At the r2SCAN ΔSCF on r2SCAN+rVV10 geometries level, a C atom (in a molecule with no bond to the surface; bonded to O and Ru; one of 3 alike) of intact adsorbed tricarbonyl(2,3-dimethylbutadiene)ruthenium on amorphous Al2O3 with a surface OH density of 7.2 nm⁻² (coverage 0.90 per nm²) (remark: not checked against measurements; one small patch, and a learned potential made the glass; the surface is metastable, as it has a lower form) shows a core-level C 1s binding-energy shift (relative to C bonded to O and Ru in gaseous Ru(dmbd)(CO)3) of -0.17 eV, an initial-state part of the C 1s shift (relative to C bonded to O and Ru in gaseous Ru(dmbd)(CO)3) of 0.52 eV and a final-state (screening) part of the C 1s shift (relative to C bonded to O and Ru in gaseous Ru(dmbd)(CO)3) of -0.69 eV.
At the TASK on r2SCAN geometries level, rutile GeO2 (P42/mnm) doped with Ti on 4.17% of the Ge sites (1.5×10²¹ cm⁻³) (periodic array of neutral dopants, at the undoped r2SCAN lattice, no spin-orbit coupling) (remark: not checked against measurements) shows a shift of the valence band edge on doping (aligned at the host's cores) of -0.007 eV, a spectral weight kept by the valence band edge of 100 %, a share of the valence band edge on Ti of 0.1 %, a shift of the conduction band edge on doping (aligned at the host's cores) of 0.182 eV, a spectral weight kept by the conduction band edge of 94 % and a share of the conduction band edge on Ti of 0.6 %.